First-principles data

EuBaCl₂F₂ (space group P4mm, #99) by r²SCAN shifted to the HSE06 gap -> index of refraction at 589 nm for light polarized perpendicular to the c-axis 1.73, n (E ∥ c, λ = 589 nm) 1.71
Ca2MnIr4P3 (space group P-4m2) by DFT (r2SCAN) -> density of states at the Fermi level with spin-orbit coupling 0.35 per eV per atom, atomisation energy per atom including spin-orbit effects 5.18 eV per atom
C13H12ClCuN9S (space group Cmc21) by r²SCAN+rVV10 -> hole effective mass along the c axis 5.9 m_0, effective mass of holes in the b direction 19 m_0, m_h* along a 34 m_0
Ag2(SH)Cl (space group P4mm) by r²SCAN+rVV10 shifted to the HSE06 gap -> refractive index in the long-wavelength limit 2.18, clamped-ion dielectric permittivity ε(∞) 4.76, refractive index at 589 nm 2.26, Δn(λ → ∞) 0.131, Δn(589 nm) 0.152, direct optical absorption onset E_onset at 1 μm⁻¹ 3.90 eV
GaInLiI₃ (space group P2₁/m, #11) by r²SCAN+rVV10 -> I 5p electron count per atom (filled states) 5.3, centroid of the occupied I 5p PDOS (E_VBM = 0) -2.54 eV
Mn₂Dy (space group Cmcm, #63) by DFT (r2SCAN) -> K_0 54 GPa; vs measured: Mn2Dy (C15, Fd-3m): bulk modulus 63.2 GPa
MgY₄La₁₅ (space group P4/mmm, #123) by DFT (r2SCAN) -> ΔE_f -0.02 eV per atom
ReSrBa₂O₆ (space group R3̄, #148) by DFT (r2SCAN) -> convex hull distance ΔE_hull 0.0 meV atom⁻¹, energy of cohesion 5.74 eV per atom, calculated density 6.82 g/cc, ΔE_f with SOC -2.695 eV per atom